Simulation summary

Calculations on the (001) surface of Ag2CuPSe4 (I-4) (ending in Cu (out of AgCu) over 2 Se, from the bulk band edges) with HSE06 yield an electron affinity (EA) of 4.2 eV.
With r²SCAN, we obtain for the (110) facet of FePdTeO6 (P42nm, No. 102) (terminated by a half layer of O, with 2 O beneath, from the bulk band edges) an ionization potential of 6.6 eV.
Calculations on a disordered solid solution of Sn0.75Ir0.25O2 (P42/mnm, No. 136) with r²SCAN (remark: Its Ir was calculated without spin, though such an ion may have a moment. In our three tests the state with spin was the lower, so these values may be a wrong state's) yield an atomic volume of 12 Å³/atom.
With HSE06, we obtain for O on N's site in β-Si3N4 (P63/m) (remark: the host may rearrange around O_N(-3); some electrons of O_N(-3) may be the host's own) a total magnetic moment in charge state -3 of 0 Bohr magnetons.
With r²SCAN, we obtain for the (001) facet of Y2HfIr3 (P4/mmm, No. 123) (terminated by a half layer of Y, with Ir beneath) a surface energy γ̄ (mean of top and bottom surfaces) of 1.78 J m⁻² and a directionally averaged mean tensile surface stress f of 3.5 N/m.
Calculations on the (0001) facet of CdI2-type silicon disulfide (P-3m1, No. 164) (S-terminated, with Si beneath, from the bulk band edges) with r2SCAN+rVV10 yield an ionization potential of 6.7 eV.
Calculations on the K vacancy (V_K) in potassium disilicate (Cc, No. 9) (site 4a at 0.16 0.22 0.6) with HSE06 (remark: further charges may be stable) yield an E(0/-1) - E_VBM of 0.79 eV and an E_CBM - E(0/-1) of 5.38 eV.
Calculations on the (001) facet of Sc3IrO (Cmcm, No. 63) (ScIr-terminated, with Sc beneath) with r²SCAN yield a vacuum work function of 3.5 eV.
With r2SCAN with HSE06 band edges, we obtain for a Ni substitutional on vanadium (Ni_V) in SrVO2(SeO3)F (Pbca, No. 61) (remark: further charges may be stable) a full width at half maximum of the emission band at room temperature for electron capture at charge +1 of 0.63 eV.
With r2SCAN+rVV10 with HSE06 band edges, we obtain for Al on Mg's site in Mg2TeSe (Cm) (site 2a at 0.23 0 0.74, in the growth that favours it most) a defect formation energy at mid-gap of -0.04 eV.
Calculations on Y on Zr's site next to Y on Zr's site in HfZrO4 (Pc) (an ordered alloy) with HSE06 yield an E(0/-2) - E_VBM of 1.04 eV and an E_CBM - E(0/-2) of 4.54 eV.
Calculations on a F substitutional on O (F_O) in alpha-zinc pyrovanadate (C2/c, No. 15) (site 8f at 0.22 0.42 0.11) with r2SCAN with HSE06 band edges yield an E(+1/0) - E_VBM of 2.66 eV and an E_CBM - E(+1/0) of 1.38 eV.
Calculations on the Se vacancy (V_Se) in Sc2TeSe2 (Immm, No. 71) (in the growth that favours it most) with r2SCAN+rVV10 with HSE06 band edges (remark: further charges may be stable) yield a defect formation energy at the valence band maximum (q = +2) of 0.31 eV.
With r²SCAN, we obtain for the (10-11) facet of Co3Si (P63/mmc, No. 194) (CoSi-terminated, with 2 Co beneath) a vertical relaxation of surface cobalt (negative towards the centre of the slab) of -0.11 Å and a vertical relaxation of surface silicon (negative towards the centre of the slab) of -0.08 Å.
With r²SCAN, we obtain for the (13-1) facet of AgPtF5 (C2/c, No. 15) (terminated by a half layer of F, with F, a half layer of F and F beneath) a vertical relaxation of surface fluorine (negative towards the centre of the slab) of -0.07 Å.
Calculations on P on As's site in In4As3P (Pmm2) (site 2g at 0 0.25 0.75, in the growth that favours it most) with r2SCAN+rVV10 with HSE06 band edges yield a defect formation energy at mid-gap of -0.03 eV.